Calculations on Al4La3 (space group Immm, orthorhombic) with r²SCAN+SOC yield a formation energy from the elements of -0.46 eV/atom.
Calculations on a neutral platinum vacancy (VPt) in CuPt2Y (space group P4/mmm, tetragonal) (32-atom cell, chemical potentials of the pure elements) with r²SCAN+SOC (remark: doubtful: it includes the strain energy of another functional's geometry) yield a formation energy E_f of 2.01 eV.
With EAM (force field), we obtain for the FeNi3(100) surface (space group P4/nmm, tetragonal) (d_slab = 7.3 Å) a surface energy of 1.98 J/m2.
Calculations on substitutional calcium on the zirconium site (CaZr) in cubic zirconium nitride (site fraction 1/27) with HSE06 yield a DOS within ~0.4 eV of EF of 0.245 states/eV per atom.
With HSE06+D3(BJ), we obtain for Ga substituting for Sn (next to 6 S) in ZrSnS2Te2 (space group P3m1) (1 in 8) an energy of substitution of -0.18 eV.
With ωB97X, we obtain for a neutral S-on-Se antisite (site 5 of 5) in Zn8SSe7 (space group Cm) (32-atom cell) a calculated largest energy gap near the Fermi level of 6.821 eV and a calculated energy gap between occupied and unoccupied states of 6.821 eV.
Calculations on neutral antisite selenium on the sulfur sublattice (SeS) (site 5 of 6) in Sn3HfS6Se2 (space group P3m1, trigonal) (36-atom cell, chemical potentials of the pure elements) with HSE06+D3(BJ) (remark: doubtful: it includes the strain energy of another functional's geometry) yield a formation energy E_f of 0.43 eV.
With HSE06, we obtain for Cu4Ag4Pt3Ru3 (space group P-1, triclinic) a volume per atom of 14.6 Å^3/atom.
With HSE03, we obtain for the Ir5Mo4Mg(110) surface (space group P4/mmm, tetragonal) (d_slab = 5.9 Å) a DOS within ~0.2 eV of EF of 0.704 states/eV per atom.
With HSE06, we obtain for the SnCr2Ag2S6(110) surface (space group C2/m, monoclinic) (d_slab = 10.3 Å) a calculated energy band gap of 1.70 eV.
With PBEsol, we obtain for Ga12Cu2LaSr (space group I4/mmm, tetragonal) a formation energy from the elements of -0.37 eV/atom.
Calculations on substitutional nitrogen on the oxygen site (NO) (next to 3 Cd and 1 Zn) in ZnCdO2 (space group R3m, rhombohedral) (site fraction 1/16) with r²SCAN+rVV10 yield an energy of substitution of 4.65 eV.
Calculations on CoK2F6 (space group Fm-3m, cubic) with r²SCAN yield a net magnetic moment μ of 0.56 μB per atom.
With MS0, we obtain for substitutional aluminum on the magnesium site (AlMg) (12-fold site) in Zn4LaMg8 (space group C2/m, monoclinic) (site fraction 1/16) a DOS within ~0.4 eV of EF of 0.350 states/eV per atom.
Calculations on a neutral Cu-on-Cr antisite in Cu2CrSe4 (space group I-42m) (35-atom cell) with r²SCAN+rVV10 yield an average outward displacement of the defect's nearest neighbors of 0.068 Å and a largest displacement magnitude among host-lattice atoms of 0.118 Å.
With PBEsol, we obtain for Sn4Si4C3Ge5 (space group P1, triclinic) a unit-cell edge length a of 3.775 Å, a lattice parameter b of 8.567 Å and a unit-cell edge length c of 10.12 Å.
With r²SCAN, we obtain for a neutral Ga-on-Sb antisite (site 4 of 4) in Ga5AlAs2Sb4 (space group Pmm2) (24-atom cell) an average outward displacement of the defect's nearest neighbors of -0.123 Å and a largest displacement magnitude among host-lattice atoms of 0.147 Å.
With HSE06, we obtain for substitutional mercury on the cadmium site (HgCd) (site 1 of 3) in ZnCd3Te4 (space group Pm, monoclinic) (site fraction 1/12) a calculated largest energy gap near the Fermi level of 1.487 eV and a calculated energy gap between occupied and unoccupied states of 1.487 eV.
Calculations on the (110) surface of CuAl4 (space group I4/mmm) (4.0 Å film) with LDA yield a surface energy of 1.29 J/m2.
With HSE06, we obtain for the MgRbSbBr6(11-20) surface (space group P312, trigonal) (d_slab = 7.1 Å) an electron affinity χ of 3.38 eV.
Calculations on Se substituting for S (site 2 of 3) in Sr2SiS4 (space group P21/m) (1 in 16) with r²SCAN+D3(BJ) yield an energy of substitution of 0.46 eV.
With PBEsol, we obtain for substitutional copper on the nickel site (CuNi) in NiCaRb2F6 (space group Fm-3m, cubic) (site fraction 1/4) a total spin magnetic moment of the cell of 7 μB and a largest local magnetic moment (spin contribution) of 1.692 μB.
Calculations on substitutional phosphorus on the oxygen site (PO) (4-fold site) in M-fergusonite lutetium niobate (P doping level: 12.5%) with r²SCAN+D3(BJ)-ATM yield a calculated energy gap between occupied and unoccupied states of 0.776 eV.
Calculations on the (11-20) surface of RaSb2O6 (space group P-31m) (8.0 Å film) with HSEsol yield an electron affinity χ of 4.12 eV.
With r²SCAN+SOC, we obtain for neutral antisite rhodium on the indium sublattice (RhIn) in In4RhIr3 (space group I4/mmm, tetragonal) (32-atom cell, chemical potentials of the pure elements) (remark: doubtful: it includes the strain energy of another functional's geometry) a formation energy E_f of 1.21 eV.
With r²SCAN, we obtain for substitutional zirconium on the tantalum site (ZrTa) in ScSiGeTaO8 (space group I-4m2, tetragonal) (site fraction 1/4) an energy of substitution of 0.50 eV.
Calculations on Pt substituting for Mo in MoO3-II (space group P21/m) (25% Pt) with rVV10 (remark: doubtful: the moment doesn't fit the electron count, so bands are partly filled on this k-mesh) yield a total spin magnetic moment of the cell of 1.68 μB and a largest local magnetic moment (spin contribution) of 0.833 μB.
Calculations on the (101) surface of VPd5Cu4 (space group P4/mmm) (11.8 Å film) with PBEsol yield a net magnetic moment μ of 0.00 μB per atom.
Calculations on Hg8S6TeSe (space group Cm, monoclinic) with HISS yield an electron effective mass of 0.06 m_0.
Calculations on LaScPd2 (space group P4/mmm) with HSE06 yield a DOS within ~0.4 eV of EF of 0.675 states/eV per atom.
With DD-r²SCANH, we obtain for substitutional cadmium on the gallium site (CdGa) in GaAg2BO4 (space group I-4, tetragonal) (site fraction 1/5) a calculated energy gap between occupied and unoccupied states of 0.000 eV, a total spin magnetic moment of the cell of 1 μB and a largest local magnetic moment (spin contribution) of 0.124 μB.
With SG4, we obtain for Sb3Te2 (space group C2/m, monoclinic) a volume per atom of 29.8 Å^3/atom.